First-principles data

ZrSc3Ag4Ga4 (C2/m) | r2SCAN | mean distance from Sc to its 14 nearest neighbours 3.062 Å | mean distance from Zr to its 14 nearest neighbours 3.038 Å